Crystal & Space group & Case & Theory & Result & expt. \\
\hline
K2Li13CuSi4O16 & C2/m & - & DFT-r2SCAN & computed band gap 3.3 eV & - \\
InAlS3 & P61 & - & DFT-HSE06 & computed least direct gap 3.56 eV; computed band gap with spin-orbit coupling 3.47 eV; density 3.29 g/cm³; energy above competing phases -16 meV/atom & - \\
CsTlI4 & P21/c & neutral Tl vacancy & r2SCAN+rVV10 & change of the net moment by a vacancy 1 μB & - \\
intermetallic Ti₂FeAl₃ & R-3m & - & DFT-r2SCAN & net moment 0.2 μB/atom & - \\
calcium cadmium oxide (Ca₃CdO₄) & P2/c & - & DFT-r2SCAN & computed band gap 3.3 eV & - \\
MgO & P63/mmc & - & DFT-r2SCAN & computed band gap 5.4 eV & MgO (phase not stated): band gap 7.8 eV (bulk value, approximate) \\
Cr₃In₂Se₁₆Ti₃Tl₄ & P-1 & - & DFT-r2SCAN & computed band gap 0.0 eV & - \\
calcium mercury oxide (CaHgO₂) & R-3m & - & DFT-HSE06 & computed least direct gap 4.25 eV; computed band gap with spin-orbit coupling 3.74 eV & - \\
Pt7AuSb16 & R-3 & - & r2SCAN+rVV10 & density 10.58 g/cm³; energy above competing phases 5 meV/atom; cohesive energy 4.27 eV/atom; states at Fermi level 0.19 per eV per atom & - \\
BiHf₂InO₁₆Ti₄ & P2/c & - & r2SCAN+rVV10 & net moment 0.0 μB/atom & - \\
lithium indate & Fd-3m & - & r2SCAN+rVV10 & volume 11 Å³/atom & - \\
indium gallium oxide (In₃GaO₆) & Ia-3 & (111) facet & DFT-r2SCAN & ionization energy 6.4 eV & - \\
tantalum niobium carbide (TaNbC₂) & P6₃/mmc & - & DFT-r2SCAN & density 11.07 g/cm³; energy above competing phases 13 meV/atom; cohesive energy 8.08 eV/atom; states at Fermi level 0.22 per eV per atom & - \\
vanadium dioxide fluoride (11-1) & P2₁/c & - & r2SCAN+U+rVV10 & surface energy 0.5 J/m2 & - \\
scandium vanadium telluride (ScVTe₂) & P-3m1 & - & r2SCAN+rVV10 & volume 24 Å³/atom & - \\
corundum-type Mg₄O₉Ta₂ & - & - & DD-r2SCANH with spin-orbit coupling & computed band gap 7.3 eV & - \\
manganese thorium uranium nitride (Mn₂ThU₇N₁₆) & P4mm & - & DFT-r2SCAN & density 11.55 g/cm³; energy above competing phases 45 meV/atom; cohesive energy 6.36 eV/atom; states at Fermi level 0.40 per eV per atom & - \\
As₃BN & P-3 & - & DFT-r2SCAN & net moment 0.0 μB/atom & - \\
intermetallic Nb₅Re₂Os (211) & I4/mmm & - & DFT-r2SCAN & surface energy 3.1 J/m2 & - \\
Ce8ThC9 & I4/mmm & - & DFT-r2SCAN & net moment 0.0 μB/atom & - \\
calcium palladium oxide (CaPd₂O₅) & Pbam & interstitial helium atom & DFT-r2SCAN & change of the cell's net moment with one He atom added 0.00 μB & - \\
aluminium orthoborate & C2/c & - & DFT-r2SCAN & shear modulus 191 GPa; Young's modulus 461 GPa & - \\
AuO₃₂Sr₁₆TaTi₆ & P4/mmm & - & DFT-r2SCAN & bulk modulus 135 GPa & - \\
NaGdTiO4 & Pbcm & - & DFT-HSE06 & computed least direct gap 4.23 eV & - \\